Computed values

We ran HSE on interstitial H near the interface of nitrided SiO2 on 4H-SiC(11-20) (3.8 Å into the 4H-SiC from interface 2, bonded to 1 C + 1 Si at charge +1, bonded to 3 Si at charge -1) (remark: one site in one model; this method missed its lab check) and found that its isotropic part of the 1H hyperfine tensor at the atom with the largest spin, charge state 0 is 1068.2 MHz.
We ran HISS on O-deficient site (V_O) with added H close to the a-Al2O3/a-InGaZnO4 interface (1.6 Å into the a-InGaZnO4 from interface 2) (remark: one site in one model; includes a wider rearrangement of the stack; not checked against measurements) and found that its energy released on binding a free H atom, with the defect in charge state +1 both before and after is 3.31 eV.